compound & symmetry & method & excess of the smallest direct bandgap over the fundamental bandgap at the DD-r2SCANH level [eV] \\
\hline
SrCeN2 & R-3m & DD-r²SCANH with spin-orbit coupling & 0.00 \\